crystal, space group, theory, phonon-limited resistivity at 300 K along the best direction in r2SCAN [μΩ cm], ratio of the highest to the lowest resistivity by direction in r2SCAN, phonon-limited resistivity at 77 K by Ziman's formula in r2SCAN [μΩ cm], rise of the phonon-limited resistivity with temperature at 300 K in r2SCAN [% per K], Drude lifetime of the electrons at 300 K [fs], plasma energy in r2SCAN [eV]
Hf3AsSe2, P-62m, r²SCAN, 27.98, 3.18, 6.03, 0.358, 11.5, 3.43